DFT results

| Compound | Space group | System | Theory | Ionization potential (IP) [eV] |
|---|---|---|---|---|
| tetragonal ZrO2(100) | P4_2/nmc, tetragonal | thickness t = 9.0 Å | revTPSS | 5.08 |